| Crystal | Symmetry | Functional | Result |
|---|---|---|---|
| BAl2Sb2As | P3m1 | PBEsol | single-crystal elastic constant C44 25.93 GPa; Poisson's ratio from the Hill-averaged bulk and shear moduli 0.328; empirical Vickers hardness estimate 3.548 GPa; speed of sound (longitudinal, polycrystalline) 4.545 km s⁻¹; aggregate shear-wave velocity VS 2.299 km s⁻¹; Debye temperature from elastic constants 266.6 K |
| Y6FeO12 | R-3, #148 | MACE-MPA-0 (machine-learned potential) | single-crystal elastic constant C44 37.25 GPa; Poisson's ratio from the Hill-averaged bulk and shear moduli 0.350; speed of sound (longitudinal, polycrystalline) 6.142 km s⁻¹; aggregate shear-wave velocity VS 2.948 km s⁻¹; Debye temperature from elastic constants 412.8 K |
| Li4Cu5 | I4/mmm, #139 | MACE-MPA-0 (machine-learned potential) | single-crystal elastic constant C44 40.19 GPa; Poisson's ratio from the Hill-averaged bulk and shear moduli 0.309; speed of sound (longitudinal, polycrystalline) 4.371 km s⁻¹; aggregate shear-wave velocity VS 2.297 km s⁻¹; Debye temperature from elastic constants 326.2 K |
| FePd7 | Fm-3m, #225 | r2SCAN | single-crystal elastic constant C44 87.01 GPa; largest atomic spin magnetic moment 3.635 μ_B; orbital magnetic moment of the most magnetic element 0.065 μ_B; Poisson's ratio from the Hill-averaged bulk and shear moduli 0.346; speed of sound (longitudinal, polycrystalline) 4.882 km s⁻¹; aggregate shear-wave velocity VS 2.366 km s⁻¹ |